* trigonal ordered BeSe0.5S0.5 (space group P3m1), temperature: 300: HSE06 lattice thermal conductivity in its best direction at 300 K by the Boltzmann equation in HSE06 84.78 W/(m K), mean lattice thermal conductivity with one isotope of each element at 300 K by the Boltzmann equation in HSE06 96.02 W/(m K), share of the heat-carrying phonons' scattering that is by four-phonon collisions at 300 K by the Boltzmann equation in HSE06 4.1 %, free path beyond which half of the heat is carried at 300 K by the Boltzmann equation in HSE06 192.1 nm, lattice thermal conductivity along a at 300 K by the Boltzmann equation in HSE06 84.78 W/(m K), lattice thermal conductivity along b at 300 K by the Boltzmann equation in HSE06 84.78 W/(m K)
* CsRbBi2 (space group P21), temperature: 300: HSE06 lattice thermal conductivity in its best direction at 300 K by the Boltzmann equation in HSE06 0.32 W/(m K), mean lattice thermal conductivity with one isotope of each element at 300 K by the Boltzmann equation in HSE06 0.20 W/(m K), share of the heat-carrying phonons' scattering that is by four-phonon collisions at 300 K by the Boltzmann equation in HSE06 13.0 %, free path beyond which half of the heat is carried at 300 K by the Boltzmann equation in HSE06 4.9 nm, lattice thermal conductivity along a at 300 K by the Boltzmann equation in HSE06 0.32 W/(m K), lattice thermal conductivity along b at 300 K by the Boltzmann equation in HSE06 0.15 W/(m K)
* monoclinic Y2O2Te (space group C2/c), temperature: 300: HSE06 lattice thermal conductivity in its best direction at 300 K by the Boltzmann equation in HSE06 6.81 W/(m K), mean lattice thermal conductivity with one isotope of each element at 300 K by the Boltzmann equation in HSE06 5.18 W/(m K), share of the heat-carrying phonons' scattering that is by four-phonon collisions at 300 K by the Boltzmann equation in HSE06 7.7 %, free path beyond which half of the heat is carried at 300 K by the Boltzmann equation in HSE06 8.8 nm, lattice thermal conductivity along a at 300 K by the Boltzmann equation in HSE06 2.82 W/(m K), lattice thermal conductivity along b at 300 K by the Boltzmann equation in HSE06 6.81 W/(m K)
* SrV4O9 (space group P4/n), temperature: 300: HSE06 (remark: without scattering by spins) lattice thermal conductivity in its best direction at 300 K by the Boltzmann equation in HSE06 7.77 W/(m K), mean lattice thermal conductivity with one isotope of each element at 300 K by the Boltzmann equation in HSE06 6.19 W/(m K), lattice thermal conductivity along a at 300 K by the Boltzmann equation in HSE06 7.77 W/(m K), lattice thermal conductivity along b at 300 K by the Boltzmann equation in HSE06 7.77 W/(m K), lattice thermal conductivity along c at 300 K by the Boltzmann equation in HSE06 2.94 W/(m K)
* trigonal KAgV2Te2O12 (space group P-3): HSE06 lattice thermal conductivity in its best direction at 300 K by the Boltzmann equation in HSE06 1.87 W/(m K)
* monoclinic Sc2SnS5 (space group C2/m), temperature: 300: HSE06 lattice thermal conductivity in its best direction at 300 K by the Boltzmann equation in HSE06 8.29 W/(m K), mean lattice thermal conductivity with one isotope of each element at 300 K by the Boltzmann equation in HSE06 4.73 W/(m K), share of the heat-carrying phonons' scattering that is by four-phonon collisions at 300 K by the Boltzmann equation in HSE06 7.4 %, free path beyond which half of the heat is carried at 300 K by the Boltzmann equation in HSE06 40.8 nm, lattice thermal conductivity along a at 300 K by the Boltzmann equation in HSE06 1.95 W/(m K), lattice thermal conductivity along b at 300 K by the Boltzmann equation in HSE06 8.29 W/(m K)
* NdBiTeO6 (space group P212121), temperature: 300: HSE06 lattice thermal conductivity in its best direction at 300 K by the Boltzmann equation in HSE06 1.74 W/(m K), mean lattice thermal conductivity with one isotope of each element at 300 K by the Boltzmann equation in HSE06 1.68 W/(m K), share of the heat-carrying phonons' scattering that is by four-phonon collisions at 300 K by the Boltzmann equation in HSE06 6.8 %, free path beyond which half of the heat is carried at 300 K by the Boltzmann equation in HSE06 32.8 nm, lattice thermal conductivity along a at 300 K by the Boltzmann equation in HSE06 1.69 W/(m K), lattice thermal conductivity along b at 300 K by the Boltzmann equation in HSE06 1.59 W/(m K)
* Sc3TaS7 (space group R-3), temperature: 300: HSE06 lattice thermal conductivity in its best direction at 300 K by the Boltzmann equation in HSE06 2.26 W/(m K), mean lattice thermal conductivity with one isotope of each element at 300 K by the Boltzmann equation in HSE06 2.08 W/(m K), share of the heat-carrying phonons' scattering that is by four-phonon collisions at 300 K by the Boltzmann equation in HSE06 7.0 %, free path beyond which half of the heat is carried at 300 K by the Boltzmann equation in HSE06 55.3 nm, lattice thermal conductivity along a at 300 K by the Boltzmann equation in HSE06 2.26 W/(m K), lattice thermal conductivity along b at 300 K by the Boltzmann equation in HSE06 2.26 W/(m K)
* GaAl3N4 (space group Pmn21), temperature: 300: HSE06 lattice thermal conductivity in its best direction at 300 K by the Boltzmann equation in HSE06 127.09 W/(m K), mean lattice thermal conductivity with one isotope of each element at 300 K by the Boltzmann equation in HSE06 124.69 W/(m K), share of the heat-carrying phonons' scattering that is by four-phonon collisions at 300 K by the Boltzmann equation in HSE06 1.7 %, free path beyond which half of the heat is carried at 300 K by the Boltzmann equation in HSE06 546.3 nm, lattice thermal conductivity along a at 300 K by the Boltzmann equation in HSE06 121.34 W/(m K), lattice thermal conductivity along b at 300 K by the Boltzmann equation in HSE06 112.29 W/(m K)
* ZrSiO4 (space group I41/amd), temperature: 300: HSE06 lattice thermal conductivity in its best direction at 300 K by the Boltzmann equation in HSE06 23.76 W/(m K), mean lattice thermal conductivity with one isotope of each element at 300 K by the Boltzmann equation in HSE06 21.27 W/(m K), share of the heat-carrying phonons' scattering that is by four-phonon collisions at 300 K by the Boltzmann equation in HSE06 4.0 %, free path beyond which half of the heat is carried at 300 K by the Boltzmann equation in HSE06 50.5 nm, lattice thermal conductivity along a at 300 K by the Boltzmann equation in HSE06 19.42 W/(m K), lattice thermal conductivity along b at 300 K by the Boltzmann equation in HSE06 19.42 W/(m K) [measured: thermal conductivity 0.0401 W/(cm K) (zircon, single crystal, in the basal plane, 318.7 K, natural crystal with some impurity)]
* monoclinic CaV2O6 (space group C2/c), temperature: 300: HSE06 lattice thermal conductivity in its best direction at 300 K by the Boltzmann equation in HSE06 3.43 W/(m K), mean lattice thermal conductivity with one isotope of each element at 300 K by the Boltzmann equation in HSE06 2.18 W/(m K), share of the heat-carrying phonons' scattering that is by four-phonon collisions at 300 K by the Boltzmann equation in HSE06 36.8 %, free path beyond which half of the heat is carried at 300 K by the Boltzmann equation in HSE06 4.7 nm, lattice thermal conductivity along a at 300 K by the Boltzmann equation in HSE06 1.83 W/(m K), lattice thermal conductivity along b at 300 K by the Boltzmann equation in HSE06 1.51 W/(m K)
* tetragonal MgBeSe2 (space group I-42d), temperature: 300: HSE06 lattice thermal conductivity in its best direction at 300 K by the Boltzmann equation in HSE06 20.11 W/(m K), mean lattice thermal conductivity with one isotope of each element at 300 K by the Boltzmann equation in HSE06 21.15 W/(m K), share of the heat-carrying phonons' scattering that is by four-phonon collisions at 300 K by the Boltzmann equation in HSE06 7.3 %, free path beyond which half of the heat is carried at 300 K by the Boltzmann equation in HSE06 122.8 nm, lattice thermal conductivity along a at 300 K by the Boltzmann equation in HSE06 20.11 W/(m K), lattice thermal conductivity along b at 300 K by the Boltzmann equation in HSE06 20.11 W/(m K)
* monoclinic ordered AgInTe1.5Se0.5 (space group C2), temperature: 300: HSE06 lattice thermal conductivity in its best direction at 300 K by the Boltzmann equation in HSE06 1.69 W/(m K), mean lattice thermal conductivity with one isotope of each element at 300 K by the Boltzmann equation in HSE06 1.63 W/(m K), share of the heat-carrying phonons' scattering that is by four-phonon collisions at 300 K by the Boltzmann equation in HSE06 23.4 %, free path beyond which half of the heat is carried at 300 K by the Boltzmann equation in HSE06 109.7 nm, lattice thermal conductivity along a at 300 K by the Boltzmann equation in HSE06 1.68 W/(m K), lattice thermal conductivity along b at 300 K by the Boltzmann equation in HSE06 1.60 W/(m K)
* monoclinic ordered Cs3CuSiTe3.5Se0.5 (space group Cm), temperature: 300: HSE06 lattice thermal conductivity in its best direction at 300 K by the Boltzmann equation in HSE06 0.35 W/(m K), mean lattice thermal conductivity with one isotope of each element at 300 K by the Boltzmann equation in HSE06 0.24 W/(m K), share of the heat-carrying phonons' scattering that is by four-phonon collisions at 300 K by the Boltzmann equation in HSE06 18.7 %, free path beyond which half of the heat is carried at 300 K by the Boltzmann equation in HSE06 8.6 nm, lattice thermal conductivity along a at 300 K by the Boltzmann equation in HSE06 0.19 W/(m K), lattice thermal conductivity along b at 300 K by the Boltzmann equation in HSE06 0.16 W/(m K)
* PbCu2O2 (space group C2/c), temperature: 300: HSE06 lattice thermal conductivity in its best direction at 300 K by the Boltzmann equation in HSE06 4.38 W/(m K), mean lattice thermal conductivity with one isotope of each element at 300 K by the Boltzmann equation in HSE06 3.48 W/(m K), share of the heat-carrying phonons' scattering that is by four-phonon collisions at 300 K by the Boltzmann equation in HSE06 13.4 %, free path beyond which half of the heat is carried at 300 K by the Boltzmann equation in HSE06 28.0 nm, lattice thermal conductivity along a at 300 K by the Boltzmann equation in HSE06 4.02 W/(m K), lattice thermal conductivity along b at 300 K by the Boltzmann equation in HSE06 3.20 W/(m K)
* VO (space group Pmmn), temperature: 300: HSE06 (remark: without scattering by spins) lattice thermal conductivity in its best direction at 300 K by the Boltzmann equation in HSE06 64.71 W/(m K), mean lattice thermal conductivity with one isotope of each element at 300 K by the Boltzmann equation in HSE06 54.79 W/(m K), lattice thermal conductivity along a at 300 K by the Boltzmann equation in HSE06 64.71 W/(m K), lattice thermal conductivity along b at 300 K by the Boltzmann equation in HSE06 53.26 W/(m K), lattice thermal conductivity along c at 300 K by the Boltzmann equation in HSE06 46.30 W/(m K)